According to r2SCAN, O$_{7}$P$_{2}$Ru (P$\bar{1}$, No. 2) has an effective mass of electrons of 6.30 mₑ.

According to r2SCAN, FrN$_{2}$P (C2/c, No. 15) has an effective mass of electrons of 0.37 mₑ.

At the r2SCAN+rVV10 level, C9H7N3O (C2/c) shows an effective mass of electrons of 4.70 mₑ.

According to r2SCAN+rVV10, monoclinic ErTe6Tl3Tm2 (C2/m, No. 12) has an effective mass of electrons of 0.52 mₑ.

At the r2SCAN+rVV10 level, K3CdBr5 (I4/mcm) shows an effective mass of electrons of 0.47 mₑ.

According to r2SCAN+U+rVV10, Cl$_{4}$MnRbTl (P2$_{1}$/m, No. 11) has an effective mass of electrons of 1.10 mₑ.

According to r2SCAN+rVV10, tetragonal AsBr5Fr2 (I4mm, No. 107) has an effective mass of electrons of 0.93 mₑ.

At the r2SCAN+rVV10 level, Au$_{3}$FrS$_{2}$ (P$\bar{3}$m1, No. 164) shows an effective mass of electrons of 0.35 mₑ.

At the r2SCAN+rVV10 level, Ba2BrCl3 (P-4m2) shows an effective mass of electrons of 0.96 mₑ.

At the r2SCAN level, CrCuHfS$_{4}$ (P2, No. 3) shows an effective mass of electrons of 1.20 mₑ.

According to r2SCAN+rVV10, C$_{13}$H$_{17}$ClN$_{4}$O (P$\bar{1}$, No. 2) has an effective mass of electrons of 12.00 mₑ.

According to r2SCAN+rVV10, BiF$_{2}$O$_{4}$Rb$_{5}$ (Amm2, No. 38) has an effective mass of electrons of 0.92 mₑ.